DFT results

r²SCAN with spin-orbit coupling predicts that LiCaBi in Pnma has an E_g (r2SCAN+SOC) of 0.41 eV.
r²SCAN with spin-orbit coupling predicts that IF5 in I4 has an E_g (r2SCAN+SOC) of 5.35 eV.